Crystal & Space group & System & Functional & Distance from the Se atom to its nearest neighbour, O (charge +2) [Å] & Displacement of the Se atom from the lattice site (charge +2) [Å] & Distance from the Se atom to its nearest neighbour, Be (charge +1) [Å] & Displacement of the Se atom from the lattice site (charge +1) [Å] & Distance from the Se atom to its nearest neighbour, Be (charge -2) [Å] & Displacement of the Se atom from the lattice site (charge -2) [Å] \\
\hline
wurtzite beryllium oxide & P63mc, hexagonal & substitutional Se on the O site (Se_O) & r2SCAN & 1.93 & 0.28 & 2.02 & 0.03 & 1.99 & 0.20 \\